Simulation summary

Ge₂TeS₆ (space group P2₁/c); r²SCAN+rVV10; atomic volume: 25.5 A^3/atom
KTa20Te10 (space group I4/m); r2SCAN meta-GGA; formation energy from the elements: -0.27 eV per atom